Compound	Space group	Method	Hole mass (harmonic mean over directions) [m_e]
Li2PtCl6	Fm-3m	PBEsol	1.964